Simulation summary

| Crystal | Case | Method | Result |
|---|---|---|---|
| gaseous PtCp2⁻ | doublet, rearranged, anion of: bis(cyclopentadienyl)platinum | ωB97X-D3(BJ) | shortest Pt–C interatomic distance 2.158 Å |
| gaseous Pt(CO)3(PMe3)⁺ | doublet, cation of: tricarbonyl(trimethylphosphine)platinum | ωB97X-D3(BJ) | minimum center–ligand bond length r(Pt–C) 1.973 Å; longest centre–ligand distance r_max(Pt–C) 2.026 Å; Pt–P distance 2.338 Å; smallest angle between two Pt–C bonds at the same Pt atom 96 degrees; largest C–Pt–C bond angle 153 degrees; smallest angle subtended at platinum by its carbon and phosphorus neighbours 90 degrees |